Calculated properties

r2SCAN with semicore states gives an O atom (bonded to 1 In, 2 Ga and 1 Zn at 1.94 to 2.24 Å) in amorphous InGaZnO4 (quenched, defect-free, sample ID 1) (remark: such values missed their lab check; a learned potential made the glass) a C_Q(¹⁷O) of 2.40 MHz.